Calculated properties

Compound  Space group  System  Method  Remark  Result
α-cristobalite SiO₂(101) surface with 4.9 single silanol groups per nm²  -  band of the Si-O stretch of OH bonded to Si (one mode per cell) at the reacting site after the step O-H* + Ir(EtCp)(cod) → O-Ir(cod)* + EtCpH (cod = 1,5-cyclooctadiene), cell area 1.6 nm²  r2SCAN+rVV10  such values missed their lab check in r2SCAN+rVV10; the product may have lower forms  harmonic wavenumber 925 cm-1; harmonic wavenumber with D in place of H 927 cm-1
adsorbate-free cubic-phase TaN(100) with structural distortion  -  N atom (bonded to 2 C and W, and to Ta of the surface; one of 2 alike) of intact adsorbed W(NtBu)2(NMe2)2, adsorbed at a surface density of 0.65 × 10¹⁴ per cm²  RPBE ΔSCF on r2SCAN+rVV10 geometries  not checked against measurements; the thin slab distorts; the surface is metastable, as it has a lower form; the slab is probably too thin, so it may be 0.4 eV off; at best metastable, as a reacted form is lower; a bond of the surface opens  core-level N 1s binding-energy shift (relative to N bonded to 2 C and W in gaseous W(NtBu)2(NMe2)2, after adding the adsorbate-free surface's work function) -1.05 eV
wurtzite beryllium oxide  No. 186  Re_{Be}  r2SCAN with HSE06 band edges  such peaks were too low in GaN  emission peak if radiative (hole capture at charge 0) 4.16 eV
a-HfO₂ with F coverage of 6.7 nm⁻²  -  surface Hf atom (bonded to 5 O and F, and to Cl of the adsorbate; 3.3 Å below the adsorbate-free surface's top heavy atom) beside intact adsorbed BCl3, adsorbed at a surface density of 0.84 × 10¹⁴ per cm²  r2SCAN ΔSCF on r2SCAN+rVV10 geometries  its lab check passed, but had no case like this; one small patch, and a learned potential made the glass; the surface is metastable, as it has a lower form; its calibration, in a metal, may not carry over; less sure for a transition metal in a compound  core-level Hf 4f7/2 binding energy (from the vacuum level of the adsorbate-free surface, calibrated to one measured line) 22.72 eV